Computed values

According to HSE, the random-alloy phase of CdSn$_{0.1}$Ge$_{0.9}$As$_{2}$ [I-42d] has a computed band-gap energy of 0.48 eV.

At the r²SCAN+SOC level, tetragonal intermetallic MnFe$_{3}$ [P4/mmm] shows a magnetocrystalline anisotropy constant of -1.93 MJ/m³ and a MCA energy of -0.15 meV per magnetic atom.

At the r²SCAN+U level, Na5Ni6O12 [P1] shows a nearest-neighbour Ni–O distance of 1.87 Å and a nearest-neighbour Na–O distance of 2.25 Å.

At the r²SCAN+rVV10 level, gold-197 Mössbauer spectra of triclinic rubidium copper gold bromide RbCuAuBr$_{6}$ [P1] shows a quadrupolar splitting for Au of -0.30 mm/s, an Au-site V$_{zz}$ of -2.65 ×10²¹ V/m² and a (V$_{xx}$ − V$_{yy}$)/V$_{zz}$ at the Au site of 0.66.

According to r²SCAN+SOC, electron transport in monoclinic Bi$_{4}$STe$_{5}$ [Cm] (remark: The undoped crystal's own electrons and holes change the coefficient by 10 μV/K or more up to 10¹⁹ per cm³ at 300 K, up to 10¹⁹ at 600 K and up to 10²⁰ at 900 K, and the second set's often at heavier doping and lower temperature too. Those values hang on the gap, and on giving electrons and holes the same relaxation time. r2SCAN usually makes a gap too narrow. HSE06 gives these bands a gap of 0.04 eV) has a maximum S²σ/τ at 900 K of 16 ×10¹⁰ W/(m K² s).

According to r²SCAN, orthorhombic barium silver gold oxide Ba$_{5}$Ag$_{2}$AuO [Cmc2$_{1}$] has an Au-site V$_{zz}$ of -11.1 ×10²¹ V/m², a (V$_{xx}$ − V$_{yy}$)/V$_{zz}$ at the Au site of 0.30, a magnitude of e²qQ/h at the Au site of 147 MHz and a highest pure quadrupole resonance frequency of gold of 74.6 MHz.

According to r²SCAN, monoclinic intermetallic Mg$_{2}$IrZn$_{2}$ [C2/c] has a magnitude of e²qQ/h at the Ir site of 173 MHz and a highest pure quadrupole resonance frequency of iridium of 92.3 MHz.

According to r²SCAN, gold-197 Mössbauer spectra of hexagonal calcium platinum gold boride CaPt$_{3}$AuB [P6/mmm] has a quadrupolar splitting for Au of -2.98 mm/s, an Au-site V$_{zz}$ of -28.1 ×10²¹ V/m² and a (V$_{xx}$ − V$_{yy}$)/V$_{zz}$ at the Au site of 0.00.

At the r²SCAN level, monoclinic CdCu$_{2}$GeS$_{3}$Se [Cm] shows a hole polaron effective mass of 1.0 m0.

According to r²SCAN, monoclinic GaO$_{9}$P$_{3}$ [P2$_{1}$/c] (absolute temperature 600 K) has a lattice thermal conductivity (κ$_{l}$) along [100] of 1.6 W/(m·K), a lattice contribution to the b-axis thermal conductivity of 1.4 W/(m·K) and a lattice thermal conductivity κ$_{l}$ in the c direction of 1.9 W/(m·K).

According to r²SCAN, cubic intermetallic Ta$_{2}$WFe [Fm-3m] has a Weiss temperature θ$_{W}$ of 390 K.

At the HSE level, monoclinic potassium manganese plutonium sulfide K$_{3}$MnPu$_{2}$S$_{6}$ [C2/m] shows a computed band-gap energy of 1.02 eV.